First-principles data

Calculations on K3PaTi2Te6 [C2/m] with r²SCAN+rVV10 yield a bare plasma frequency ωpl of 0.22 eV, an RMS Fermi velocity of 0.69 ×10⁵ m/s, a ρλ of 750 ×10⁻¹⁶ Ω m², a lowest plasma frequency ωp of 0.06 eV, a max. plasma freq. of 0.34 eV and a product of resistivity and electron mean free path along the most favourable axis of 344 ×10⁻¹⁶ Ω m². Calculations on MnH2Cl4 [C2/m] with r²SCAN+U+rVV10 shifted to the HSE06 gap yield a n∞ of 1.73, a high-frequency relative permittivity of 3.01, a n(589 nm) of 1.76, a birefringence in the long-wavelength limit of 0.195, an optical birefringence at 589 nm of 0.209 and an Abbe number (νd) of 42.